Calculations on the (301) surface of Ba3IrO7 (P4/mbm) with DFT-r2SCAN yield a γ_surf of 0.57 J m-2.

Calculations on ordered GaSb0.25P0.75 (#38) with r²SCAN+rVV10 yield an average volume per atom of 22.1 Å3/atom.